DFT results

Re1 S3 Se3 Sn2 in Cm, no. 8 was studied in rVV10, where its formation energy equals -0.16 eV/atom. Within N12, Co1 Mn2 Ni3 in P3m1, no. 156 (remark: doubtful: it includes the strain energy of another functional's geometry) is found to have a formation energy of 0.01 eV/atom. Within TM, Pd2 Pt1 Sn1 in P4/mmm, no. 123 (remark: doubtful: it includes the strain energy of another functional's geometry) is found to have a formation energy of -0.56 eV/atom. Within BEEF-vdW, As1 Bi4 Sc5 in Immm, no. 71 (remark: doubtful: it includes the strain energy of another functional's geometry) is found to have a formation energy of -0.72 eV/atom. Within GGA-PBEsol, Ga2 Ni6 Zn1 in C2/m, no. 12 is found to have a formation energy of -0.23 eV/atom. C1 Ga1 Ti2 in R3m, no. 160 was studied in HSE06, where its formation energy equals -0.87 eV/atom. Within LDA, Be2 Cd3 Se4 Te1 in Imm2, no. 44 is found to have a formation energy of -0.53 eV/atom. O6 Pt1 Sb2 Sr1 in R3, no. 146 was studied in r²SCAN (remark: doubtful: it relaxed to a cell whose proportions differ from the given one's by over 8%), where its formation energy equals -1.42 eV/atom. Within rev-vdW-DF2, Nb1 Si2 Ta1 Y2 in P-4m2, no. 115 is found to have a formation energy of -0.63 eV/atom. Within MACE-MPA-0 (machine-learned potential), Al1 Br6 Sr1 in Fm-3m, no. 225 is found to have a formation energy of -1.32 eV/atom. Within rVV10, C₂₈H₁₄Cl₂N₄ in P-1, no. 2 is found to have a formation energy of -0.02 eV/atom. O6 Pb1 Ta2 in Pmma, no. 51 was studied in r²SCAN, where its formation energy equals -2.75 eV/atom. Within rVV10, C₁₃H₆F₄O₄Te in P2₁2₁2₁, no. 19 is found to have a formation energy of -0.48 eV/atom. Within LDA, Al1 Fe6 Si1 in P4/mmm, no. 123 (remark: doubtful: it includes the strain energy of another functional's geometry) is found to have a formation energy of -0.20 eV/atom. Within PET-OMat-S (machine-learned potential), Al2 As4 Ga3 Sb1 in Cm, no. 8 is found to have a formation energy of -0.33 eV/atom. Within OFR2, As1 In4 N1 Sb2 in P3m1, no. 156 (remark: doubtful: it includes the strain energy of another functional's geometry) is found to have a formation energy of 0.04 eV/atom. Within LDA, C₃₄H₂₄O₂ in C2/c, no. 15 (remark: doubtful: it includes the strain energy of another functional's geometry) is found to have a formation energy of -0.04 eV/atom. Within GGA-PBEsol, C3 Hf5 Ta1 V1 in P3m1, no. 156 is found to have a formation energy of -0.42 eV/atom. Within HSE06, Cu5 Hg1 in P-62m, no. 189 is found to have a formation energy of 0.04 eV/atom. ScMnC2 in P4/nmm was studied in WC, where its formation energy equals -0.35 eV/atom. Hf4 Ir3 Pt4 Rh1 Zn4 in P-43m, no. 215 was studied in MACE-MPA-0 (machine-learned potential), where its formation energy equals -0.79 eV/atom. Within MACE-MPA-0 (machine-learned potential), Al5 Cu4 Rh1 in C2/m, no. 12 is found to have a formation energy of -0.38 eV/atom. Fe1 Lu4 Zn3 in P4/mmm, no. 123 was studied in r2SCAN+rVV10, where its formation energy equals -0.23 eV/atom. In4CdS3 in P2/c was studied in r²SCAN, where its formation energy equals -0.40 eV/atom.